First-principles data

Calculations on trimethylamine adsorbed on amorphous HfO2 film surface with an areal OH density of 6.7/nm² (surface cell area 1.19 nm², p = 10 Pa) with transition-state theory on optB88-vdW//r2SCAN+rVV10 (remark: not checked against measurements; one patch of a glass that a learned potential made) yield a base-10 logarithm of the equilibrium fractional coverage of the intact adsorbate at 250 °C, without reactions of -2.6.
With transition-state theory on rev-vdW-DF2//r2SCAN+rVV10, we obtain for tricarbonyl(trimethylenemethane)ruthenium adsorbed on a full inhibitor layer of acetylacetone (enol) (bound by Hacac → C5H7O2* + ½ H2; 3.3 per nm²) on Mo (110), bare (surface cell area 1.54 nm², p = 10 Pa) (remark: not checked against measurements; with estimated vibrations) a base-10 logarithm of the equilibrium fractional coverage of the intact adsorbate at 250 °C, without reactions of -10.2.
With transition-state theory on ωB97M-V//r2SCAN+rVV10, we obtain for bis(ethylcyclopentadienyl)ruthenium adsorbed on a full inhibitor layer of butyltrihydroxysilane (bound by Si(nBu)(OH)3 + NH2* → SiC4H11O3* + NH3; 3.4 per nm²) on a-Si3N4 with 4.3 NH2/nm² and 4.3 NH/nm² (surface cell area 1.16 nm², p = 10 Pa) (remark: not checked against measurements; one patch of a glass that a learned potential made; the slab has a lower form; with estimated vibrations) a base-10 logarithm of the equilibrium fractional coverage of the intact adsorbate at 250 °C, without reactions of -4.3.
With transition-state theory on HSE06-D3(BJ)//r2SCAN+rVV10, we obtain for HfCl4 adsorbed on a full inhibitor layer of bis(dimethylamino)dimethylsilane (bound by SiMe2(NMe2)2 + H* → SiC4H12N* + C2H7N; 2.1 per nm²) on amorphous SiO2 film surface with an areal OH density of 4.1/nm² (surface cell area 1.45 nm², p = 10 Pa) (remark: not checked against measurements; one patch of a glass that a learned potential made; the slab has a lower form; with estimated vibrations) a base-10 logarithm of the equilibrium fractional coverage of the intact adsorbate at 250 °C, without reactions of -3.6.
With transition-state theory on optB88-vdW//r2SCAN+rVV10, we obtain for HfCl4 adsorbed on a full inhibitor layer of 1,2,4-triazole (bound by triazole → C2H3N3*; 2.7 per nm²), less one molecule per cell, on W (110), bare (surface cell area 1.48 nm², p = 10 Pa) (remark: not checked against measurements; with estimated vibrations) a base-10 logarithm of the equilibrium fractional coverage of the intact adsorbate at 250 °C, without reactions of 0.0.
Calculations on tetrakis(tert-butoxo)hafnium adsorbed on a full inhibitor layer of butylphosphonic acid (bound by BuPO3H2 → PC4H10O3* + ½ H2; 5.7 per nm²), less one molecule per cell, on bare Ru(0001) (1.57 nm² cell, gas at 10 Pa) with transition-state theory on rev-vdW-DF2//r2SCAN+rVV10 (remark: not checked against measurements; the reference layer relaxed to a lower form; with estimated vibrations) yield a base-10 logarithm of the equilibrium fractional coverage of the intact adsorbate at 250 °C, without reactions of -10.5.
Calculations on acetylacetone (enol) adsorbed on disordered RuO2/Ru(0001) with 3.8 OH nm⁻², a stand-in for ruthenium's native oxide (surface cell area 1.57 nm², p = 10 Pa) with transition-state theory on rev-vdW-DF2//r2SCAN+rVV10 (remark: not checked against measurements; its electronic state is in doubt; one patch of a glass that a learned potential made) yield a base-10 logarithm of the equilibrium fractional coverage of the intact adsorbate at 250 °C, without reactions of -6.2.
With transition-state theory on rev-vdW-DF2//r2SCAN+rVV10, we obtain for RuO4 adsorbed on a full inhibitor layer of pivalic acid (bound by tBuCOOH → C5H9O2* + ½ H2; 3.9 per nm²) on clean TiN(100) surface (surface cell area 1.78 nm², p = 10 Pa) (remark: not checked against measurements; each molecule is taken to wait as the bound ion; its electronic state is in doubt; the adsorbed precursor is ionized, so this holds only at about one per cell; the reference layer relaxed to a lower form; with estimated vibrations) a base-10 logarithm of the equilibrium fractional coverage of the intact adsorbate at 250 °C, without reactions of -3.6.